Calculated properties

| Formula | System | Functional | Remark | Result |
|---|---|---|---|---|
| amorphous HfO2 with 6.7 OH groups/nm² | Cl atom (bonded to Ti, and to Hf of the surface) of intact adsorbed TiCl4, coverage = 0.84/nm2 | HSE06 ΔSCF on r²SCAN+rVV10 geometries | its lab check passed, but had no case like this; one small patch, and a learned potential made the glass; a bond of the surface opens | core-level Cl 2p3/2 binding energy (from the vacuum level of the adsorbate-free surface, calibrated to one measured line) 203.23 eV |
| amorphous Si3N4 (NH2: 4.3 nm⁻², NH: 4.3 nm⁻²) | Cl atom (bonded to Al; accepting 2 H bonds from N) of intact adsorbed AlMe2Cl, coverage = 0.86/nm2 | HSE06 ΔSCF on r²SCAN+rVV10 geometries | its lab check passed, but had no case like this; one small patch, and a learned potential made the glass; the surface is metastable, as it has a lower form | core-level Cl 2p3/2 binding energy (from the vacuum level of the adsorbate-free surface, calibrated to one measured line) 202.70 eV |
| bare Ru(0001) | Cl atom (bonded to 3 Ru of the surface) of reacted Si(nPr)Cl3 (split into C3H7Cl2Si (on Ru) and Cl (on Ru)), coverage 0.99 per nm² | RPBE ΔSCF on r²SCAN+rVV10 geometries | its lab check passed, but had no case like this; other products may be lower | core-level Cl 2p3/2 binding energy (from the Fermi level, calibrated to one measured line) 198.96 eV |
| bare RuAl(110) | Cl atom (bonded to Si) of intact adsorbed SiMeCl3, coverage 1.00 per nm² | RPBE ΔSCF on r²SCAN+rVV10 geometries | its lab check passed, but had no case like this; at best metastable, as a reacted form is lower; the hole is probably overscreened in this small cell; a charge-transfer final state, so the main line may lie higher | core-level Cl 2p3/2 binding energy (from the Fermi level, calibrated to one measured line) 200.67 eV |
| hydroxylated α-Al2O3(0001), with 15.3 bridging OH per nm² | Cl atom (in Cl2Zr; bonded to Zr; accepting an H bond from O) of the adsorbed product of the step O-H* + O-ZrCl3* → (O)2ZrCl2* + HCl (earlier: ZrCl4 binds at O-H and loses Cl as HCl), coverage 0.73 per nm² | PBEsol ΔSCF on r²SCAN+rVV10 geometries | its lab check passed, but had no case like this; the product may have lower forms | core-level Cl 2p3/2 binding energy (from the vacuum level of the adsorbate-free surface, calibrated to one measured line) 202.73 eV |
| bare Ir(111) | Cl atom (in ClSi; bonded to Si) of reacted SiCl2 (split into ClSi (on Ir) and Cl (on Ir)), coverage 0.98 per nm² | r²SCAN ΔSCF on r²SCAN+rVV10 geometries | its lab check passed, but had no case like this; other products may be lower | core-level Cl 2p3/2 binding energy (from the Fermi level, calibrated to one measured line) 199.10 eV |
| α-quartz SiO2(0001) with 9.7 geminal silanols per nm² | Cl atom (in Cl3Hf; bonded to Hf; one of 3 alike) of the adsorbed product of the step O-H* + HfCl4 → O-HfCl3* + HCl, coverage 0.70 per nm² | HSE06 ΔSCF on r²SCAN+rVV10 geometries | its lab check passed, but had no case like this; the product may have lower forms | core-level Cl 2p3/2 binding energy (from the vacuum level of the adsorbate-free surface, calibrated to one measured line) 204.84 eV |
| Si(100)-(2×1) with two Cl atoms per dimer, one at each end | surface Cl atom (bonded to Mo of the adsorbate; 2.4 Å above the adsorbate-free surface's top heavy atom) beside reacted MoO2Cl2 (turned into Cl3MoO2 (with Cl from the slab, on Si)), coverage = 0.85/nm2 | HSE06 ΔSCF on r²SCAN+rVV10 geometries | its lab check passed, but had no case like this; other products may be lower; less sure, as electrons probably drifted into a level that the hole pulls down | core-level Cl 2p3/2 binding energy (from the vacuum level of the adsorbate-free surface, calibrated to one measured line) 204.30 eV |